Simulation summary

reconstructed clean β-Ga2O3(010) surface after adsorption of 10.2 HCl molecules per nm², A = 1.37 nm² per surface cell / HSE06//r2SCAN+rVV10 (remark: a rebuilt layer, which a real surface needn't reach) / E_VBM − E_vac for the upper half of the slab: -9.08 eV / E_LUMO − E_vac for the upper half of the slab: -4.00 eV
TiTaN2 in I4_1/amd, #141, Zn interstitial migration, atomically ordered alloy / optB86b-vdW on r2SCAN geometries (remark: not checked against measurements) / E_m along [100]: 0.66 eV / barrier to long-range 3D migration: 0.77 eV / solution energy at the highest saddle point, relative to bulk Zn: 9.72 eV